Computed values

| compound | symmetry | theory | remark | result |
|---|---|---|---|---|
| Mn2Co5Si | Pbam | DFT-PBEsol | doubtful: it relaxed to a cell whose proportions differ from the given one's by over 8% | density of states within about 0.4 eV of the Fermi level 1.105 states/eV per atom; spin polarisation near the Fermi level 39.21 %; largest spin moment on one atom 2.384 μB |
| Cs3AsO4 | Imm2 | B1WC | - | calculated band gap 4.79 eV |